{"formula": "SrCoRuO5", "sg": "P21/c", "xc": "HSE06", "formation energy from the elements [eV atom⁻¹]": -1.59}